Simulation summary

## CuAl2Se4 in I-42m
PBEsol results
bulk modulus: 42 GPa

## SrGaBS4 in P4/nbm
PBEsol results
remark: doubtful
hole mass (harmonic mean over directions): 0.657 m_e

## BaCu2In in R-3m
r2SCAN results
volume: 25.2 Å³ per atom

## K2NaH2F in Cmcm
PBEsol results
formation energy: -1.02 eV per atom

## Ge4SF6 in R3, at 1.5 GPa
rVV10 results
lowest optical phonon at the zone centre (negative if imaginary): 69.06 cm⁻¹

## ramsdellite TiO2 in Pnma
HISS results
lowest optical phonon at the zone centre (negative if imaginary): 47.74 cm⁻¹

## ZrNbF6 in Fm-3m
r2SCAN results
remark: doubtful
mean distance to the nearest neighbour: 2.068 Å
mean distance from the Zr site to its 6 nearest neighbours: 2.065 Å

## Zn2Sn2Se3Te in Cm
HSE06 results
remark: doubtful: it relaxed to a cell whose proportions differ from the given one's by over 8%
formation energy: -0.47 eV per atom

## Sc2PdAg in P4/mmm
vdW-DF-cx results
formation energy: -0.59 eV per atom

## Ni4In5Sn3 in P-43m
LDA results
formation energy: -0.22 eV per atom

## CaSnTe2 in P4/mmm, -1.5% biaxial strain in the (001) plane
PET-OMat-S (machine-learned potential) results
energy relative to the unstrained cell: 5.003 meV/atom
mean in-plane stress, positive in tension: -1.683 GPa

## CuAuGaBO4 in I-4
PBEsol results
remark: without LO-TO splitting
highest zone-center phonon frequency: 863 cm⁻¹